Within GGA-PBEsol, BaMgSF2 in P4mm (remark: doubtful) is found to have a direction-averaged hole mass mh (harmonic mean) of 0.729 m0.

Sc4Co in I4/m (+1% biaxial (100) strain at constant perpendicular cell length) was studied in HSE, where its DOS within ~0.2 eV of EF equals 0.803 states/eV per atom, its energy difference ΔE with respect to the unstrained lattice equals 1.980 meV per atom and its mean in-plane normal stress in the tension-positive convention equals 1.603 GPa.

IrZnIn2 in P63/mmc was studied in PET-OMAD-S (machine-learned potential), where its C44 equals 35.18 GPa, its νH equals 0.349, its polycrystalline P-wave velocity equals 4.015 km s⁻¹, its polycrystalline shear wave velocity equals 1.935 km s⁻¹ and its θD^el equals 246.4 K.

NaNCO in R-3 (on the lattice of AgNCO) was studied in r²SCAN (remark: without LO-TO splitting), where its highest phonon wavenumber at q = 0 (without LO–TO splitting) equals 2195 cm^-1.

Within HSE, Rb2ScInI4Br2 in P-1 is found to have a calculated lowest direct band-gap energy E_dir of 2.904 eV.

HgCd2TeSe2 in Cm was studied in HSE, where its V/N equals 31.2 Å^3/atom.

Within PET-OMat-S (machine-learned potential), CdZn4SSe4 in R3m is found to have a polycrystalline shear modulus in the Voigt-Reuss-Hill approximation of 24.28 GPa, a Hill-averaged Young's modulus of 63.37 GPa, a C11 of 89.96 GPa, a C12 of 36.31 GPa, a C13 of 32.57 GPa and a C33 of 104.8 GPa.

Within BEEF-vdW, Al4HfZrN4 in P2/m is found to have a θD^el of 615.7 K.

ordered Ge0.75Si0.25 in P3m1 ((0001) biaxial strain, ε = +1%) was studied in AM05, where its energy difference ΔE with respect to the unstrained lattice equals 2.437 meV per atom and its mean in-plane normal stress in the tension-positive convention equals 1.762 GPa.

LaAlSeS in Pm ((001) biaxial strain, ε = -0.8%) was studied in GGA-PBEsol, where its V/N equals 22.6 Å^3/atom.

Within HSE, Mg4Bi in P-3m1 (remark: doubtful) is found to have a DOS within ~0.2 eV of EF of 0.370 states/eV per atom.

Experimentally, unstrained Y2Si2O7 (phase not stated) has a refractive index of 1.744 (at 589 nm, greatest principal value). thortveitite-type yttrium disilicate ((001) biaxial strain, ε = +2%) was studied in GGA-PBEsol, where its frequency of the lowest Γ-point optical mode (negative values denote imaginary frequencies) equals 105.2 cm^-1, its ⟨ε∞⟩ equals 3.290 and its static refractive index n(0) averaged over directions equals 1.814.

ordered Sn0.75Ge0.25 in C2/m was studied in GGA-PBEsol, where its DOS within ~0.4 eV of EF equals 0.174 states/eV per atom.

CaPb4Se3S2 in Cm was studied in GGA-PBEsol, where its bulk modulus B equals 56 GPa.

Rb2PtBr6 in Fm-3m (on the lattice of Rb2PtCl6) was studied in LDA, where its calculated band-gap energy equals 0.37 eV.

Hf2Ti2Al3 in P6/mmm was studied in PET-OMat-S (machine-learned potential), where its C44 equals 54.22 GPa, its νH equals 0.237, its polycrystalline P-wave velocity equals 5.254 km s⁻¹, its polycrystalline shear wave velocity equals 3.084 km s⁻¹ and its θD^el equals 387.7 K.